HSE06-D3(BJ)//r2SCAN+rVV10 gives the reaction O-Mn(iPr-amd)* + N2H4 → O-Mn(NHNH2)* + HiPr-amd (co-reactant's ligand exchange; following O-H* + Mn(iPr-amd)2 → O-Mn(iPr-amd)* + HiPr-amd; the grafted Mn is bonded to one O and one OH of the surface; iPr-amd = N,N'-diisopropylacetamidinato) on OH-terminated α-cristobalite SiO$_{2}$(101), 4.9 single SiOH/nm² (1.63 nm² cell) (remark: not checked against measurements) an adsorption energy before reaction (negative if bound) of -1.15 eV, an E(separated products) − E(separated reactants) of 0.85 eV, a reaction energy from separated reactants to adsorbed products, before desorption of -0.50 eV and an energy needed to release the adsorbed product into the gas phase of 1.35 eV.